Within r²SCAN, LiCuPu2O2Se2 (space group P-4m2) is found to have a magnetic moment per atom of 1.25 Bohr magnetons per atom.
monoclinic barium copper tin fluoride Ba2CuSn2F14 (space group C2/c) was studied in r²SCAN+U, where its magnetic moment per atom equals 0.05 Bohr magnetons per atom.
Within r²SCAN+rVV10, Sr4EuCl10 (space group I4/mmm) is found to have a magnetic moment per atom of 0.47 Bohr magnetons per atom.
Sc2MnFeGe2 (space group Ibam) was studied in r²SCAN, where its magnetic moment per atom equals 0.00 Bohr magnetons per atom.
Within r²SCAN, rhombohedral lithium scandium uranium sulfide Li4Sc3US8 (space group R-3m) is found to have a magnetic moment per atom of 0.19 Bohr magnetons per atom.
MgCoGa2 (space group P21/c) was studied in r²SCAN, where its magnetic moment per atom equals 0.00 Bohr magnetons per atom.
monoclinic Fe5O2F8 (space group P2_1/c) was studied in r²SCAN+U, where its magnetic moment per atom equals 0.13 Bohr magnetons per atom.
tetragonal La-Co-Ru-Ga compound La2CoRu3Ga4 (space group P-4m2) was studied in r²SCAN, where its magnetic moment per atom equals 0.00 Bohr magnetons per atom.